Within HSE, Al replacing Fe (Al_Fe) (15-fold site) in η-Fe5Si3 (1 of 20 replaced) is found to have a near-Fermi-level density of states (DOS, window half-width ≈ 0.4 eV) of 0.223 states/eV per atom, a spin polarization around the Fermi energy of -21.61 % and a largest atomic spin magnetic moment of 2.721 Bohr magnetons.